First-principles data

Formula & System & Theory & Remark & ¹¹⁵In quadrupole coupling C_Q (eQV_zz/h) [MHz] \\
\hline
reduced-density amorphous InGaZnO$_4$ (ρ = 4.75 g cm⁻³) & In atom (bonded to 6 O at 2.13 to 2.43 Å), pristine, quenched model 3 & r2SCAN with semicore states & such values missed their lab check, which had only other elements; a learned potential made the glass; the sign means little, as η is near 1 & -106 \\